## gas-phase reaction RhCl(CO)2 + HCOOH → Rh(HCOO)(CO)2 + HCl
PBE0-D3(BJ)//ωB97X-D3(BJ) results
remark: the same calculation in ωB97M-V missed its lab check on activation energies; the saddle lies below the separated products
activation enthalpy at 298 K (from separated reactants, singlet path): -32.4 kJ/mol